DFT results

With r2SCAN meta-GGA, we obtain for an In atom (bonded to 5 O; 3.99 Å from the defect) at an O vacancy holding two H (charge +2; as one H on metal and a hydroxyl; the missing O was bonded to 2 In and 2 Zn; nearest metals Zn at 1.9 Å, Zn at 2.0 Å, In at 2.3 Å, In at 2.7 Å and Ga at 3.5 Å) in amorphous InGaZnO4 of low density (5.24 g/cm³) (remark: not checked against measurements; a learned potential made the glass; without the cell's charged background, about 0.2 eV higher per unit of positive charge; with the core hole its sign may differ) an initial-state ΔBE(In 1s) vs. the In mean in the defect-free film of 0.04 eV and an initial-state In 1s core-level binding energy shift relative to the same atom in the defect-free structure of 0.57 eV.
Calculations on an In atom (with a share of the trapped electrons; neighbours O at 2.10, 2.15, 2.15 and 2.18 Å; nearest metal In at 2.91 Å; 1.9 Å from the defect) at an O vacancy (charge 0; the missing O was bonded to 4 In; nearest metals In at 1.9 Å, In at 2.2 Å, In at 2.6 Å, In at 2.7 Å and Zn at 3.2 Å) in amorphous oxide with a metal composition of In:Ga:Zn = 2:1:1 with r2SCAN meta-GGA (remark: not checked against measurements; a learned potential made the glass; with the core hole its sign may differ) yield an initial-state ΔBE(In 1s) vs. the In mean in the defect-free film of 0.11 eV and an initial-state In 1s core-level binding energy shift relative to the same atom in the defect-free structure of -0.04 eV.